Computed values

bare TiN(100) slab, one impact of a neutral 35 eV Ar atom, normal impact, line of incidence missing the top N by 1.08 Å and the Ti 0.2 Å below the top by 1.12 Å, substrate at 0 K, z measured downward from the highest host atom, z < 0 above by r²SCAN molecular dynamics (remark: one trajectory, not a mean) => depth of the incident particle at 30.2 fs -0.62 Å, depth of the incident particle at 50.6 fs -0.30 Å, depth of the incident particle at 104.2 fs -1.29 Å, depth of the incident particle at 135.1 fs -2.57 Å, depth of the incident particle at 149.7 fs -3.22 Å, depth of the incident particle at 178.3 fs -4.52 Å
Cl-terminated Si(100)-(2×1) (one Cl per dimer atom), one impact of a neutral 25 eV Xe atom, incident at 0° to the surface normal, trajectory 1.91 Å and 0.14 Å from two Si atoms at 1.2 Å and 2.5 Å below the top respectively, 0 K slab, depth zero at the host's highest atom and increasing inward by r²SCAN molecular dynamics (remark: one trajectory, not a mean) => depth of the incident particle at 67.8 fs -1.20 Å, depth of the incident particle at 79.7 fs -0.55 Å, depth of the incident particle at 95.3 fs 0.22 Å, depth of the incident particle at 134.3 fs 1.44 Å, depth of the incident particle at 282.7 fs 3.52 Å, depth of the incident particle at 408.7 fs 3.26 Å